| formula | system | functional | remark | quadrupole coupling C_Q of ¹⁷O [MHz] |
|---|---|---|---|---|
| amorphous InGaZnO₄ cooled from the melt at 270 K/ps | O atom (bonded to 1 In, 1 Ga and 1 Zn; 3.96 Å from the defect) at interstitial H (charge -1; as a hydroxyl; nearest metals Ga at 2.5 Å, In at 2.7 Å, Zn at 3.0 Å, In at 3.4 Å and In at 3.5 Å) | LAK on r²SCAN geometries | such values missed their lab check; a learned potential made the glass; it may ionize in a larger cell; metals trap two of the electrons, and in HSE06 such forms are almost never as stable as charge +1 | 4.68 |